An O atom (bonded to 2 Ga and 1 Zn; 2.78 Å from the defect) at interstitial H (charge -1; as a hydroxyl; nearest metals Zn at 2.5 Å, In at 2.7 Å, Zn at 2.7 Å, Ga at 3.0 Å and Zn at 3.2 Å) in amorphous InGaZnO4 of low density (5.24 g/cm³) was studied in r2SCAN meta-GGA (remark: such values missed their lab check; a learned potential made the glass; metals trap two of the electrons, and in HSE06 such forms are almost never as stable as charge +1; includes a lasting rearrangement of the glass), where its quadrupole coupling C_Q of ¹⁷O equals 4.33 MHz and its field-gradient asymmetry η equals 0.60.